According to rev-vdW-DF2, an ordered monolayer of the carboxylic acid C5H10O2 (R-COOH → RCOO* + ½ H2, R = butyl) on uncoated θ-TaN(0001) whose outermost layer is Ta (4.48 molecules/nm², 1 per cell) (remark: this kind of calculation missed its lab check; such tilts were far too large; a carboxylate has bent over, and binds through its carbon too) has an angle between the chain axis and the surface normal of 45 °. At the rev-vdW-DF2 level, an ordered monolayer of the carboxylic acid C12H25NO2 (R-COOH → RCOO* + ½ H2, R = 11-aminoundecyl) on bare Cu(100) (3.94 molecules per nm², 1 per cell) (remark: this kind of calculation missed its lab check; such tilts were far too large) shows an angle between the chain axis and the surface normal of 48 °. At the rev-vdW-DF2 level, an ordered monolayer of the carboxylic acid C5H10O2 (R-COOH → RCOO* + H*, R = butyl, H* on a surface anion) on bare TiO2(110) in the rutile structure (2.61 molecules/nm², 1 per cell) (remark: this kind of calculation missed its lab check; sensitive to the slab's thickness; such tilts were far too large) shows an angle between the chain axis and the surface normal of 85 °. According to rev-vdW-DF2, an ordered monolayer of the carboxylic acid C13H26O2 (R-COOH → RCOO* + ½ H2, R = dodecyl) on bare Ir(111) (5.24 molecules per nm², 1 per cell) (remark: this kind of calculation missed its lab check; such tilts were far too large) has an angle between the chain axis and the surface normal of 5 °.